DFT results

Q: What does PBEsol on HSE06 geometries give for an oxygen divacancy (VO–VO) in quartz-type germania (charge +1, spin 1/2, about C1 symmetry, nucleus: Ge with 2 O at 1.78 Å and 1 Ge at 2.56 Å, with the most spin) (remark: this charge is never the stable one; the isotropic part lacks core polarization)?
A: The isotropic ⁷³Ge hyperfine coupling a is -360 MHz and the axial ⁷³Ge hyperfine coupling b (A∥ = a + 2b) is -18.9 MHz.

Q: What does PBEsol on HSE06 geometries give for a pair made of the vacancy and interstitial O (V_Ge–O_i) in diamond-cubic germanium (at the measured lattice, charge -1, spin 1/2, about Cs symmetry, nucleus: Ge with 4 Ge at 2.45 to 2.48 Å, 6.5 Å from the atom with the most spin) (remark: probably depends on the cell's size; sensitive to the k-mesh; the isotropic part lacks core polarization)?
A: The isotropic ⁷³Ge hyperfine coupling a is -12.0 MHz and the axial ⁷³Ge hyperfine coupling b (A∥ = a + 2b) is -0.30 MHz.

Task: estimate the PBEsol on HSE06 geometries result for a pair made of substitutional B on the Si site and a Si monovacancy (BSi–VSi) in zinc-blende Si0.5Ge0.5 (an ordered alloy, charge 0, spin 1/2, about Cs symmetry, nucleus: Ge with 4 Si at 2.40 to 2.41 Å, 4.0 Å from the atom with the most spin, mean of 2 alike) (remark: the isotropic part lacks core polarization).
Answer: isotropic ⁷³Ge hyperfine coupling a -7.74 MHz and axial ⁷³Ge hyperfine coupling b (A∥ = a + 2b) -1.75 MHz

Task: estimate the DD-PBE0 on HSE06 geometries result for Ge on Si's site next to a vacancy of O in α-quartz SiO2 [P3221] (charge -1, spin 1/2, about C1 symmetry, nucleus: Ge with 3 O at 1.84 to 1.87 Å and 1 Si at 2.62 Å, part of the defect and with the most spin) (remark: a lower, rearranged state exists; the isotropic part lacks core polarization).
Answer: isotropic ⁷³Ge hyperfine coupling a -512 MHz and axial ⁷³Ge hyperfine coupling b (A∥ = a + 2b) -12.4 MHz

Task: estimate the HSE06 hybrid DFT result for a pair made of Ge at a substitutional site and interstitial C (Ge_Si–C_i) in diamond cubic silicon [Fd-3m] (charge +1, spin 1/2, about Cs symmetry, nucleus: Ge with 4 Si at 2.41 to 2.50 Å, part of the defect, 3.81 Å from the atom with the most spin) (remark: sensitive to the k-mesh; the isotropic part lacks core polarization).
Answer: isotropic ⁷³Ge hyperfine coupling a 0.98 MHz and axial ⁷³Ge hyperfine coupling b (A∥ = a + 2b) -0.05 MHz